Computed values

Calculations on KHC5O4S2 (space group P2_1/c) with HSE06 hybrid DFT yield a calculated minimum vertical gap between the valence and conduction bands of 1.69 eV.